Simulation summary

formula & case & method & remark & absolute IR intensity A per cell (E-field perpendicular to the surface) [km/mol] \\
\hline
β-Si3N4(0001) with 6.0 NH2 and 6.0 NH per nm² & band of the rock of NH2 bonded to Si (the lower in wavenumber of 2 such; 2 modes per cell) at the reacting site after the step N-H* + MoF6 → N-MoF5* + HF, 1.5 nm² cell & r²SCAN+rVV10 & not checked against measurements; the product may have lower forms; less sure, as it couples to atoms that were held & 0.8 \\